Calculated properties

r2SCAN predicts that Rb2FeF6 (I4/mmm) has a largest local moment of 1.64 μ_B, a net magnetization of 0.00 T and a FM stabilisation energy against the most favourable competing order of 0.0 meV per magnetic atom.